Computed values

1. SiTeS in I2$_1$2$_1$2$_1$: RPA@r2SCAN energy of mixing from SiS2 and SiTe2 in the I-42d structure 41.58 meV/atom